With r²SCAN, we obtain for the (110) surface plane of tetragonal Ni₅Fe in P4/mmm (5.2 Å thick film) a density of states within about 0.2 eV of the Fermi level of 1.122 states/eV per atom, a spin polarisation near the Fermi level of -74.78 % and a largest spin moment on one atom of 3.311 μB.

Calculations on Al-site In (next to 4 Co and 4 Fe) in tetragonal Al₄CoFe₃ in P4/mmm (1 out of 16) with GGA-PBEsol yield a substitution energy of 1.9 eV.

Calculations on the (11-20) surface of Mg2Cd3Te5 in R3m (9.2 Å film) with HSE yield an electron affinity of 3.5 eV.

With GGA-PBEsol, we obtain for a neutral missing Te atom (next to 3 Cd and 3 Pb) in monoclinic CdPb₄STe₄ in C2/m (30-atom supercell, elemental reference states) a formation energy of 1.8 eV.